{"compound": "ZnSiAs2", "space_group": "#160", "system": "at 3 GPa", "method": "r²SCAN", "lowest optical phonon at the zone centre (negative if imaginary) [cm⁻¹]": 64.24}
{"compound": "ZrNi2In intermetallic", "space_group": "#194", "method": "HSE", "volume [Å³ per atom]": 16}
{"compound": "Ti3Si5", "space_group": "P-62m", "system": "on the lattice of Sc3Si5", "method": "r²SCAN", "density of states within about 0.2 eV of the Fermi level [states/eV per atom]": 0.739}
{"compound": "Ti4NbWAl6 intermetallic", "space_group": "#12", "method": "HSE", "remark": "without LO-TO splitting", "highest zone-center phonon [cm⁻¹]": 344}